Simulation summary

Cu5Ge (R32), +1.6% biaxial strain in the (0001) plane / GGA-PBEsol / volume: 12.1 Å³ per atom
MgSbO<sub>2</sub>F (P2<sub>1</sub>/m) / vdW-DF / volume: 15.1 Å³ per atom